First-principles data

oxygen vacancy with 2 incorporated fluorine atoms near the interface of amorphous ZrO₂ on amorphous SiO₂, 0.3 Å into the amorphous ZrO2 from interface 1
functional: HISS
remark: one site in one model; shallow levels aren't counted
only stable charge state within the gap of amorphous ZrO₂: 0.00 e